Calculated properties

formula & method & remark & result \\
\hline
monoclinic ScAl$_3$N$_4$(010) [wurtzite (11-20)]/rhombohedral Al$_4$C$_3$(0001) interface & r2SCAN+rVV10 & - & work of separation 1.49 J/m2; closest atomic contact across the interface 1.90 Å; interface dipole (ID) 0.11 eV \\
CaF$_2$(110) covered by Be(0001) & r2SCAN+rVV10 & this method failed a lab check: a work of adhesion's change between two substrates & work of separation 0.52 J/m2; work of adhesion (capped at twice the metal surface energy) 0.52 J/m2; contact angle (CA) 138 degrees \\
trigonal Ta$_2$C(0001)/hexagonal LiPd(0001) interface & r2SCAN+rVV10 & - & work of separation 4.35 J/m2; closest atomic contact across the interface 2.53 Å; contact potential difference V$_{CPD}$ -0.18 eV \\
tetragonal InGaAs$_2$(001) [zincblende (100)]/tetragonal RbN$_3$(112) interface & r2SCAN+rVV10 & - & work of separation 0.47 J/m2; closest atomic contact across the interface 2.17 Å; interface dipole (ID) 2.07 eV \\
Fm-3m TiN(100) on P-6m2 MoP(10-11) & r2SCAN+rVV10 & - & work of separation 2.32 J/m2; closest atomic contact across the interface 2.25 Å; contact potential difference V$_{CPD}$ -1.62 eV \\
tetragonal Zr$_3$Te(110)/cubic GaN(110) interface & r2SCAN+rVV10 & this method failed a lab check: work of separation & work of separation 3.61 J/m2 \\
orthorhombic SiS$_2$(010)/trigonal La$_2$O$_2$Se(01-11) interface & r2SCAN+rVV10 & - & work of separation 0.31 J/m2; closest atomic contact across the interface 3.20 Å; interface dipole (ID) -0.29 eV \\
monoclinic CuAl(11-2)/tetragonal Ti$_4$O$_5$(100) interface & r2SCAN+rVV10 & - & work of separation 2.39 J/m2; closest atomic contact across the interface 2.13 Å; contact potential difference V$_{CPD}$ 1.60 eV \\
TaB(101) covered by Bi(0001) & r2SCAN+rVV10 & - & work of separation 1.62 J/m2; work of adhesion (capped at twice the metal surface energy) 0.62 J/m2; contact angle (CA) 0 degrees; equilibrium interface separation d$_{eq}$ 1.78 Å \\
pyrite CuS$_2$(110)/tetragonal Ta$_5$Si$_3$(110) interface & r2SCAN+rVV10 & - & work of separation 4.05 J/m2; closest atomic contact across the interface 2.27 Å; contact potential difference V$_{CPD}$ 1.20 eV \\
hexagonal VP(10-10)/cubic LaPd$_3$(110) interface & r2SCAN+rVV10 & - & work of separation 2.82 J/m2; closest atomic contact across the interface 2.29 Å; contact potential difference V$_{CPD}$ 0.76 eV \\
Pnma BiCuS2(001) on Cmcm SnSe(010) & r2SCAN+rVV10 & - & work of separation 0.40 J/m2; closest atomic contact across the interface 2.58 Å; interface dipole (ID) 0.50 eV \\